Simulation summary

Compound & Symmetry & Case & Method & Remark & Result \\
\hline
NaTlSeTe & I212121, orthorhombic & - & PBEsol & - & conduction-band effective mass 0.15 m_e \\
TiPd2 & I4/mmm, tetragonal & -3% strain applied along the [001] axis & HSE06 & - & calculated band gap E_g 0.00 eV \\
In5AlN4As2 & P3m1, trigonal & - & PET-MAD-S 1.6 (machine-learned potential) & - & V/N 18.4 A^3/atom \\
Co3AgC & Pm-3m, cubic & - & HSE06 & - & near-Fermi-level density of states (DOS, window half-width ≈ 0.2 eV) 0.130 states/eV per atom; spin polarization around the Fermi energy 20.53 %; maximum site-projected spin moment 2.032 Bohr magnetons \\
BeGa2SiN4 & I-42m, tetragonal & - & PBEsol & doubtful: two programs disagree under PBEsol & lattice thermal conductivity κ_L along c at 300 K 83.37 W m-1 K-1 \\
Ca4TeO3 & Pm-3m & - & SOGGA & - & heat of formation -1.96 eV atom⁻¹ \\
SnGeSSe & R3m, rhombohedral & +4.5% isotropic strain within the (0001) plane & r2SCAN & - & V/N 25.1 A^3/atom \\
Zn3Ga2Se6 & R3, rhombohedral & +2% strain applied along the [0001] axis & PBEsol & - & lowest Γ-point phonon frequency excluding acoustic modes (imaginary reported as negative) 52.93 cm^-1 \\
Ge4SSeTe2 & R3m, rhombohedral & -1% isotropic strain within the (0001) plane & HSE12s & - & calculated minimum direct energy gap 0.923 eV; strain energy 1.540 meV per atom; half-trace of the in-plane stress tensor (compression negative) -0.993 GPa \\
RbScHgBr6 & P312, trigonal & - & MACE-MPA-0 (machine-learned potential) & - & heat of formation -1.48 eV atom⁻¹ \\
Zn5Se2Te3 & R3m, rhombohedral & - & Hartree-Fock & - & V/N 29.2 A^3/atom \\
VMoS4 & Amm2, orthorhombic & - & r²SCAN+D3(BJ) & - & V/N 17.5 A^3/atom \\
Ga4AlP4As & Imm2, orthorhombic & (010)-plane biaxial strain: +1.6%, cell clamped out of plane & PBEsol & - & lowest Γ-point phonon frequency excluding acoustic modes (imaginary reported as negative) 67.50 cm^-1 \\
Sr2RuAlO6 & Fm-3m & - & MACE-MPA-0 (machine-learned potential) & not the ground state; without LO-TO splitting & ω_max(Γ) 733 cm^-1 \\
Ni3PdGa8 & Pm-3m, cubic & - & PBEsol & - & V/N 15.3 A^3/atom \\
CsCo2P2 & I4/mmm, tetragonal & -0.8% strain applied along the [001] axis & revTPSS & - & near-Fermi-level density of states (DOS, window half-width ≈ 0.2 eV) 0.489 states/eV per atom \\
Zr4InC2S & P-6m2 & - & SevenNet-0 (machine-learned potential) & - & isotropic shear modulus μ (Hill approximation) 49.17 GPa; E_Hill 130.8 GPa; C11 191.1 GPa; C12 86.93 GPa; C13 101.0 GPa; C33 199.8 GPa \\
Sc3C2 & C2/m & - & HISS & - & V/N 16.8 A^3/atom \\
SbAsN6 & R3 & +1.5% uniaxial strain along [11-20], other dimensions held & r2SCAN & doubtful & average high-frequency dielectric constant 9.114; mean long-wavelength refractive index 3.019 \\
TiCrN2 & C2/m & - & LDA & - & near-Fermi-level density of states (DOS, window half-width ≈ 0.4 eV) 0.570 states/eV per atom; spin polarization around the Fermi energy 17.43 %; maximum site-projected spin moment 2.094 Bohr magnetons \\
SrCu2SiSe4 & I-42m, tetragonal & cell parameters taken from CaCu2SiSe4 & PBEsol & without LO-TO splitting & ω_max(Γ) 429 cm^-1 \\
Mg2In2BrCl5 & I4/mmm, tetragonal & - & PBEsol & - & average high-frequency dielectric constant 4.295; mean long-wavelength refractive index 2.072; extraordinary minus ordinary refractive index -0.045 \\
ZrPdSn & F-43m, cubic & - & PBEsol & - & isotropic shear modulus μ (Hill approximation) 61.85 GPa; E_Hill 160.6 GPa; C11 203.6 GPa; C12 97.60 GPa; C44 68.59 GPa \\
MgLiCuZn & F-43m, cubic & - & HISS & - & V/N 15.5 A^3/atom \\